First-principles data

Within r2SCAN+D3(BJ), Hf$_2$SnSSe$_5$ [P3m1, no. 156] is found to have a formation energy of -1.23 eV/atom.
V$_2$Cr$_3$ [I4/mmm, no. 139] was studied in DFT-r2SCAN, where its density of states within about 0.2 eV of the Fermi level equals 0.647 states/eV per atom.
Within DFT-HSE06, Ti$_2$NiAg [P4mm, no. 99] (remark: without LO-TO splitting) is found to have a highest zone-center phonon frequency of 324 cm-1.
Al$_6$BSb$_7$ [R3m, no. 160] was studied in DFT-r2SCAN, where its density of states within about 0.4 eV of the Fermi level equals 0.055 states/eV per atom.
Within DFT-PBEsol, NaAlPo$_2$ [I4/mcm, no. 140] is found to have an elastic constant C11 of 25.93 GPa, an elastic constant C12 of 26.46 GPa, an elastic constant C13 of 12.39 GPa, an elastic constant C33 of 69.23 GPa and an elastic constant C44 of 12.11 GPa.
MgIn$_2$GeN$_4$ [I-42m, no. 121] was studied in PET-OMat-S (machine-learned potential), where its lowest optical phonon at the zone centre (negative if imaginary) equals 133.5 cm⁻¹.
NaLi2V3O6 [Cm] was studied in DFT-PBEsol, where its lowest optical phonon at the zone centre (negative if imaginary) equals 212.7 cm⁻¹.
Within DFT-r2SCAN, SrCoF6 [R-3m] (+2.25% uniaxial strain along [1-100], other dimensions held) is found to have a net magnetic moment of 0.62 μB/atom.
Within DFT-PBEsol, Lu$_2$Mg [P6$_3$/mmc, no. 194] is found to have a volume of 26.1 Å³/atom.
MgZn$_3$S$_2$Te$_2$ [C2, no. 5] (+1.6% uniaxial deformation along [100]) was studied in DFT-PBEsol, where its lowest optical phonon at the zone centre (negative if imaginary) equals 64.04 cm⁻¹.
Within DFT-PBEsol, MgLaYAl [F-43m] is found to have a lowest optical phonon at the zone centre (negative if imaginary) of 140.5 cm⁻¹, an electron-phonon coupling constant λ of 0.292 and an electrons' mean free path at 300 K of 4.353 nm.
Within DFT-PBEsol, LaAsS$_2$ [Cm, no. 8] is found to have a density of 3.960 g/cm³, a mean distance to the nearest neighbour of 2.536 Å, a lattice constant a of 15.48 Å, a lattice constant b of 4.139 Å, a lattice constant c of 7.472 Å and a β of the conventional cell of 103.2 °.
Within DFT-HSE06, rhombohedral ZnB2GeO6 [#148] (remark: without LO-TO splitting) is found to have a highest zone-center phonon frequency of 1269 cm-1.
MgAu$_2$ZnGa [P3m1, no. 156] was studied in DFT-PBEsol, where its formation energy equals -0.35 eV/atom.
Within r2SCAN+D3(BJ), Hf$_2$TiS$_4$Se$_2$ [P3m1, no. 156] is found to have a formation energy of -1.67 eV/atom.
Rb$_2$KTlCl$_4$ [P2/m, no. 10] was studied in DFT-PBEsol, where its elastic Debye temperature equals 162.6 K.